| compound | symmetry | case | theory | result |
|---|---|---|---|---|
| gray As | R-3m | -3% [11-20] uniaxial strain | r2SCAN+D3(BJ) | density of states within about 0.2 eV of the Fermi energy 0.115 states/eV per atom; strain-induced change in total energy 5.442 meV atom⁻¹; uniaxial stress (tension positive) -2.456 GPa |
| trigonal SrMgAu$_2$Al$_2$ | P-3m1 | - | HSE06 | density of states within about 0.2 eV of the Fermi energy 0.288 states/eV per atom |